Simulation summary

| Compound | Symmetry | Case | Theory | Remark | Result |
|---|---|---|---|---|---|
| vacancy on an O site in a stack of (010)-oriented monoclinic HfO2 between W(110) electrodes, enriched by 5.6 O atoms per square nanometre | - | 1.8 angstrom from the electrode's outer atomic plane at interface no. 1, bonding partners 2 Hf and 2 W, 9.4×10¹³ per square centimetre | r²SCAN | one site in one model; includes a wider rearrangement of the stack; not checked against measurements | formation energy with E_F at the electrode Fermi level, relative to O2 molecules 4.79 eV; scavenging energy for moving this site's O to an interstitial site inside the electrode (negative = favourable) 4.96 eV; ΔE for O transfer from this site to the nearest interface (negative = exothermic) 0.73 eV |
| CH3CH2CH2CH3_ads on iridium (211) | - | - | rev-vdW-DF2 | - | internal C-C bond length of the adsorbate 1.52 Å; d_C–H of the adsorbed species 1.15 Å |
| interstitial H in amorphous InGaZnO4 (cooled at 3 K/ps) | - | mean over samples | HSE06 (relaxed in HSE06) | a learned potential made the glass; not checked against measurements; the RPA puts such levels lower in energy; some of its traps are shallow in r2SCAN, and may ionise in a larger cell | (+1/-1) charge transition level below the conduction band minimum, between the most stable site of each charge state -0.63 eV |
| substitutional Au on the Se site in freestanding 2H-WSe2 monolayer | - | - | dielectric-dependent range-separated hybrid r2SCAN | - | favored charge state with the Fermi energy at the gap centre 0.00 e; q_max (stable charge states) 1 e; lower limit of the stable charge-state range -1 e |
| gas-phase dissociative electron attachment e⁻ + HfPhCl3 → HfPhCl2⁻ + Cl | - | - | PBE0-D3(BJ)//ωB97X-D3(BJ) | not checked against measurements | reaction threshold energy from thermochemistry at 0 K 4.34 eV |
| wurtzite GaN co-doped with Mg (16.7% of cation sites) and Ta (8.33% of cation sites) | - | zero stress, one Ga36Mg8Ta4N48 special quasirandom structure (SQS), single-domain | r²SCAN | not checked against measurements | second-order elastic constant C11 307 GPa; second-order elastic constant C12 124 GPa; second-order elastic constant C13 99 GPa; second-order elastic constant C33 309 GPa; second-order elastic constant C44 83 GPa |
| the gas-phase reaction S(OiPr)2 → SH(OiPr) + Me2CO | - | - | r2SCAN-D4//PBE0-D3(BJ) | not checked against measurements | reaction enthalpy change, ΔH_rxn (298 K) 6.4 kJ/mol |
| wurtzite AlN co-doped with Zn (25% of cation sites) and W (8.33% of cation sites) | - | no applied stress, one SQS realization with cell contents Al32Zn12W4N48 | HSE06 | the same calculation in r2SCAN+rVV10 missed its lab check | ion-clamped dielectric constant perpendicular to c 4.97; high-frequency relative permittivity ε_∞ along c 5.20 |
| α-cristobalite SiO2(101) with 4.9 single silanols per nm² | - | surface O atom (bonded to Si, and to Hf of the adsorbate; 0.3 Å below the adsorbate-free surface's top heavy atom) beside the adsorbed product of the step O-Hf(C5H5)(NMe2)2* → O-Hf(C5H5)(NMeCH2)* + HNMe2 (earlier: HfCp(NMe2)3 binds at O-H and loses NMe2 as HNMe2), coverage 0.61 per nm² | r2SCAN on r2SCAN+rVV10 geometries | the product may have lower forms | ground-state Bader charge of O -1.47 e; final-state partial charge on O from Bader analysis, including the charge of the core hole -0.83 e |
| single Al impurity atom in glassy SiO2 with 1 OH group to 6 Si | - | +1 charge state, Fermi level at the middle of the gap, averaged over supercells using the most stable site in each | r2SCAN+rVV10 on r2SCAN geometries | not checked against measurements; the glass is a bond-switching model; the glass settled further in some cells | solution energy referenced to bulk Al -1.53 eV; solution energy relative to an isolated Al atom -5.27 eV |
| hydrogenated amorphous silicon carbonitride (SiCN:H) with 39% H (modelled as Si36N22C28H54) | - | reaction Si-C + H2 → Si-H + H-C of one molecule with one Si-C bond, at one 1.89 Å bond picked as typical, with the attacked Si bonded to 1 N and 3 C, and the leaving C to 4 Si at angles of 89°, 104° and 132° to the bond, at the transition state | r2SCAN+rVV10 | the glass is a bond-switching model | imaginary normal-mode frequency with the remainder of the glass matrix immobilized 1131 cm⁻¹; Si(attacked)–C(leaving) distance 2.45 Å; interatomic distance from the attacked Si center to the attacking H of the reacting molecule 1.81 Å; r(attacking H···transferred H) 0.98 Å; distance of the transferred hydrogen atom from the leaving carbon atom 1.41 Å |
| TiC | Fm-3m | randomly placed C vacancies, 12.0 per 100 lattice sites, or 24% of the C sites | LDA on PBEsol geometries | - | density of states at the Fermi level 0.39 states/(eV atom) |